{"compound": "an N vacancy near the interface of Si3N4 on Si(111)", "system": "2.9 Å into the amorphous Si3N4 from interface 2, at a site bonded to 3 Si", "method": "TASK", "remark": "one site in one model; a metastable level in HSE06; the same calculation in HSE06 missed its lab check", "transition level above valence band of Si (+1/0) [eV]": 0.98}
{"compound": "ceria (CeO2)", "space_group": "Fm-3m", "system": "interstitial W, in the growth that favours it most, with chemical potentials relative to the elements of -0.29 eV for W", "method": "r²SCAN with HSE06 band edges", "remark": "a lower state may be missing; not checked against measurements", "formation energy with Fermi level at valence band top (charge +3) [eV]": -5.77, "formation energy with Fermi level at valence band top (charge +2) [eV]": -3.86}
{"compound": "gaseous SiMe2(vinyl)⁻", "system": "singlet, anion of: dimethyl(vinyl)silicon", "method": "ωB97X-D3(BJ)", "zero-point energy [eV]": 3.111}
{"compound": "elementary step CH₃I* + * → CH₃* + I* on NbSi₂(101̄2) with Si termination", "method": "r²SCAN+rVV10//rev-vdW-DF2", "remark": "the same calculation in rev-vdW-DF2 missed its lab check", "activation barrier from the adsorbed reactant [eV]": 0.76, "energy of the transition state relative to the gas-phase reactant [eV]": 0.03}
{"compound": "gaseous Sn(SiH3)4", "system": "name: tetrakis(silyl)tin", "method": "ωB97X-D3(BJ)", "Sn-Si distance (center to ligand) [Å]": 2.529, "smallest Si-Sn-Si angle [degrees]": 109, "largest Si-Sn-Si angle [degrees]": 110}
{"compound": "an isolated pair of neutral Ne and Na atoms", "system": "lowest electronic state found, relative to the separate atoms", "method": "scalar-relativistic ωB97M-V", "remark": "not checked against measurements", "interaction energy (0.8 Å apart) [eV]": 83.19, "interaction energy (0.9 Å apart) [eV]": 56.34, "interaction energy (1 Å apart) [eV]": 35.11, "interaction energy (1.1 Å apart) [eV]": 21.56, "interaction energy (1.2 Å apart) [eV]": 13.26, "interaction energy (1.3 Å apart) [eV]": 8.189}
{"compound": "gas-phase dissociative ionization e⁻ + ReO(NMe2) → ReO + NMe2⁺ + 2 e⁻", "method": "r²SCAN-D4//ωB97X-D3(BJ)", "remark": "not checked against measurements; a ground state's spin is unsure; lacks the spin-orbit correction; the ion is taken intact, though it has a lower isomer", "thermochemical threshold energy at 0 K [eV]": 12.63}
{"compound": "wurtzite AlN alloyed with Zn and Si at 8.33% and 8.33% of the cation sites, respectively", "system": "(0001) film at -3% biaxial strain, one quasi-random Al40Zn4Si4N48 cell, single domain", "method": "r²SCAN+rVV10", "clamped-ion piezoelectric constant e33 [C/m²]": -0.62, "internal-strain part of the piezoelectric constant e33 [C/m²]": 1.53, "clamped-ion elastic constant C33 [GPa]": 550}
{"compound": "gas-phase dissociative ionization e⁻ + Ru(Me-amd)2(CO) → Ru(Me-amd)2 + CO⁺ + 2 e⁻", "system": "Me-amd: N,N'-dimethylacetamidinato", "method": "ωB97M-V//ωB97X-D3(BJ)", "remark": "not checked against measurements", "thermochemical threshold energy at 0 K [eV]": 15.67}
{"compound": "wurtzite AlN", "space_group": "P6₃mc, no. 186", "system": "C atom occupying a N lattice site, charge +2, spin 1/2, about Cs symmetry, nucleus: N with 1 C at 1.59 Å and 3 Al at 1.81 to 2.01 Å, 1.59 Å from the atom with the most spin", "method": "r²SCAN on HSE06 geometries", "remark": "this charge is never the stable one; the ground state is unsure", "quadrupole coupling eQVzz/h of ¹⁴N [MHz]": 4.59, "net spin on the atom (in its Voronoi cell) [electrons]": 0.091}
{"compound": "amorphous In-Ga-Zn oxide (In:Ga:Zn = 1:4:1)", "system": "O atom (neighbours Ga at 1.94 Å (which has 4 O), Ga at 1.95 Å (4 O), Ga at 2.06 Å (5 O), Zn at 2.31 Å (5 O)), defect-free, quenched sample 1", "method": "LAK ΔSCF on r²SCAN geometries", "remark": "not checked against measurements; a learned potential made the glass", "core-level O 1s binding-energy shift (relative to its element's mean in the defect-free film) [eV]": 1.09}
{"compound": "C15 Rh₂Lu", "space_group": "Fd3̄m, no. 227", "system": "r2SCAN structure", "method": "HSE06 + Boltzmann transport with a constant relaxation time", "remark": "the same calculation in r2SCAN missed its lab check on Hall coefficients for a constant mean free path", "ordinary weak-field Hall coefficient at 295 K (negative if electron-like) [×10⁻¹⁰ m³/C]": -0.893}
{"compound": "aqueous half-reaction [RuF2(OH)3(H2O)]⁻ + e⁻ ⇌ [RuF2(OH)3(H2O)]²⁻", "method": "r²SCAN-D4/SMD//B3LYP-D4 with 12 explicit outer waters", "remark": "the method's mean absolute error on like measurements is 0.30 V", "standard reduction potential vs SHE [V]": -0.21}
{"compound": "tricarbonyl(1,3-cyclohexadiene)ruthenium adsorbed on hydroxylated anatase TiO2(001), with 4.7 terminal OH per nm²", "system": "coverage 0.78 per nm², intact", "method": "RPBE-D3//r²SCAN+rVV10", "remark": "not checked against measurements; the real surface's reconstruction is left out", "adsorption energy (negative if bound) [eV]": -0.79}
{"compound": "bare Ru(0001)", "system": "C atom (in C6H6N; bonded to N and 2 C) of the adsorbed product of the step aniline → NHPh* + H* (aniline dissociates at a bond to H), coverage 0.99 per nm²", "method": "PBEsol ΔSCF on r²SCAN+rVV10 geometries", "remark": "its lab check passed, but had no case like this; the product may have lower forms", "core-level C 1s binding energy (from the Fermi level, calibrated to one measured line) [eV]": 285.54}
{"compound": "amorphous In-Ga-Zn-O (In:Ga:Zn = 10:1:1)", "system": "O atom (bonded to 3 In; 3.66 Å from the defect) at an O vacancy (charge 0; the missing O was bonded to 3 In; nearest metals In at 1.3 Å, In at 1.9 Å, In at 2.5 Å, In at 3.6 Å and In at 3.6 Å)", "method": "r²SCAN", "remark": "not checked against measurements; a learned potential made the glass; includes a lasting rearrangement of the glass; with the core hole its sign may differ", "initial-state O 1s binding-energy shift (relative to its element's mean in the defect-free film) [eV]": -0.13, "initial-state O 1s binding-energy shift (relative to the same atom without the defect) [eV]": -0.16}
{"compound": "molybdenum thermal ALD on the Mo(110) surface by alternating MoOCl₃ and CH₃CH₂OH pulses", "system": "doses: 10 Pa for 2 s then 100 Pa for 10 s, with 5 s purges", "method": "a mean-field microkinetic model on rev-vdW-DF2 (worse than guessing on published processes)", "remark": "this model missed its lab check; saturation is unsure, as dense layers rebuild the surface; no growth of Mo, with solid C favoured; that may be false, as this functional puts deposition too far uphill; not yet steady", "net Mo growth per cycle (300 °C) [atoms/nm²]": 0.10}
{"compound": "amorphous indium-zinc oxide (2:1 In:Zn)", "system": "O atom (bonded to 3 In and 1 Zn; 3.14 Å from the defect) at interstitial H (charge +1; as a hydroxyl; nearest metals In at 2.4 Å, In at 2.7 Å, In at 2.8 Å, In at 2.9 Å and In at 3.3 Å)", "method": "r²SCAN", "remark": "such values missed their lab check; a learned potential made the glass", "quadrupole coupling C_Q of ¹⁷O [MHz]": -3.43, "field-gradient asymmetry η": 0.88}
{"compound": "substitutional In atom in the topmost atomic layer of the stepped Ir(211) surface", "method": "RPBE on rescaled rev-vdW-DF2 geometries", "remark": "the same calculation in rev-vdW-DF2 missed its lab check on pure metals", "substitution energy (In taken from gaseous InH3 minus 3/2 H2, Ir returned to solid Ir) [eV]": -3.46, "segregation energy (from the like site 4.6 Å deep, negative if this site is favored) [eV]": -2.65}
{"compound": "(010)-oriented monoclinic HfO₂ between two (001)-oriented TiN electrodes", "system": "O atom (bonded to 1 Ti at 2.02 Å and 2 Hf at 2.02 to 2.09 Å; 2.7 Å from the defect's centre; 2.0 Å into the monoclinic HfO2(010) from the electrode's outer plane) at C on O's site (2.2 Å into the monoclinic HfO2(010) from the electrode's outer plane) in a stack", "method": "PBEsol ΔSCF on r²SCAN geometries", "remark": "atoms' shifts narrowly missed their lab check; one small model of the interface; the stack has a lower, rebuilt form; includes a wider rearrangement of the stack", "core-level O 1s binding-energy shift (relative to the same atom without the defect) [eV]": -1.10, "initial-state part of the O 1s shift (relative to the same atom without the defect) [eV]": -0.87, "final-state (screening) part of the O 1s shift (relative to the same atom without the defect) [eV]": -0.23}
{"compound": "CuAu-ordered AlGaAs₂", "space_group": "P4̄m2, no. 115", "system": "O atom occupying an As lattice site, an ordered alloy", "method": "DD-RSH-CAM", "remark": "this method missed its lab check", "highest stable charge [e]": 1, "lowest stable charge [e]": -1}
{"compound": "CH₃ adlayer on the Si-terminated MoSi₂(112) surface (tetragonal phase)", "system": "1.24 nm² cell", "method": "optB88-vdW//rev-vdW-DF2", "remark": "not checked against measurements", "mean adsorption energy per adsorbate (negative if bound) (0.8 per nm²) [eV]": -2.82, "mean adsorption energy per adsorbate (negative if bound) (3.2 per nm²) [eV]": -2.74, "mean adsorption energy per adsorbate (negative if bound) (4.8 per nm²) [eV]": -2.67}
{"compound": "reaction cyclo[C(CH2CH3)CH2CH2CHCH]* → EtCpH* + H* on Ni/Si-terminated NiSi(111)", "system": "EtCpH: 1-ethylcyclopentadiene", "method": "harmonic transition-state theory on RPBE//rev-vdW-DF2", "log10 of the forward rate constant in s⁻¹ (200 °C)": -0.7, "log10 of the forward rate constant in s⁻¹ (300 °C)": 1.7, "log10 of the forward rate constant in s⁻¹ (400 °C)": 3.4, "log10 of the backward rate constant in s⁻¹ (300 °C, per site at unit coverages)": 2.9}
{"compound": "α-quartz SiO₂", "space_group": "P3₂21, no. 154", "system": "Zn atom occupying a Si lattice site, net spin 1 μB at charge +1 and 0 μB at charge 0, in a metastable form at charge +1", "method": "DD-r²SCAN", "remark": "it has rearranged away from the named sites; the same atoms are lower as another defect", "transition level above valence band (+1/0) [eV]": 2.58, "transition level below conduction band (+1/0) [eV]": 8.00}
{"compound": "AlMe2Cl adsorbed on fluorinated monoclinic ZrO2(001), with 7.5 bridging F per nm²", "system": "coverage 0.93 per nm², intact", "method": "r²SCAN+rVV10", "net Bader charge on the adsorbate [e]": 0.14, "vacuum level shift on adsorption [eV]": 0.40}
{"compound": "hydrogenated a-SiCN containing 21 atom % H (Si₄₆N₃₂C₂₆H₂₈ supercell)", "system": "reaction Si-H + H2O → Si-OH + H2 of one molecule with one Si-H bond, at one 1.46 Å bond picked as typical, with the attacked Si bonded to 1 H and 3 N, and the leaving H to 1 Si", "method": "r²SCAN+rVV10", "remark": "not checked against measurements; the glass is a bond-switching model; other bonds change too; this glass's gap and easiest reactions may be those of defects", "energy of the molecule beside the bond before it reacts (relative to the free gas and the empty glass) [eV]": -0.38}
{"compound": "gas-phase dissociative ionization e⁻ + TeMe(SiH3) → TeMe⁺ + SiH3 + 2 e⁻", "method": "B2GP-PLYP-D3(BJ)//ωB97X-D3(BJ)", "remark": "not checked against measurements", "thermochemical threshold energy at 0 K [eV]": 10.89}
{"compound": "zinc-blende GeSi", "space_group": "F-43m", "system": "As on Ge's site", "method": "r²SCAN", "unpaired electrons (charge +1)": 0.0, "unpaired electrons (charge 0)": 1, "local moment on the As atom (charge 0, in its PAW sphere) [μB]": 0.04}
{"compound": "the reaction NHNH* → NHN* + H* on Rh(111)", "method": "r²SCAN+rVV10//rev-vdW-DF2", "remark": "the same calculation in rev-vdW-DF2 missed its lab check; the slab's lower magnetic state isn't used", "activation barrier from the adsorbed reactant [eV]": 0.88, "energy of the transition state relative to the gas-phase reactant [eV]": -1.38}
{"compound": "amorphous In-Ga-Zn-O (In:Ga:Zn = 3:1:2)", "system": "Zn atom (with a share of the trapped electrons; neighbours O at 1.95, 2.03 and 2.06 Å; nearest metal Ga at 2.42 Å; 1.85 Å from the defect) at an O vacancy (charge 0; the missing O was bonded to 1 In, 1 Ga and 2 Zn; nearest metals Ga at 1.8 Å, Zn at 1.9 Å, Zn at 2.4 Å, In at 2.5 Å and In at 3.4 Å)", "method": "r²SCAN", "remark": "a learned potential made the glass", "gain of s electrons in the atom's sphere (relative to the same atom without the defect)": 0.07}
{"compound": "InGaZnO₄ (amorphous, quench rate = 270 K/ps)", "system": "Zn atom (bonded to 5 O; to 4 O without the defect; 3.99 Å from the defect) at interstitial H (charge -1; as H on metal; nearest metals Zn at 1.6 Å, In at 1.8 Å, Zn at 3.0 Å, Ga at 3.2 Å and In at 3.3 Å)", "method": "LAK on r²SCAN geometries", "remark": "such values missed their lab check; a learned potential made the glass; usually not the lowest form at this charge; includes a lasting rearrangement of the glass", "quadrupole coupling C_Q of ⁶⁷Zn [MHz]": 19.4}
{"compound": "the second transition state in the aqueous cleavage of the Si-H bond of Si(GeH3)3-H (a cluster model of SiGe) by water", "system": "3 further explicit waters, in pure water, associative path; at this point: Si-H breaks and 2 H transfers", "method": "ωB97M-V/SMD//B3LYP-D4", "Si-H Wiberg bond order (bond to the leaving group)": 0.40, "intrinsic atomic orbital charge on the central Si [e]": 0.60, "intrinsic atomic orbital charge on the leaving H [e]": -0.30}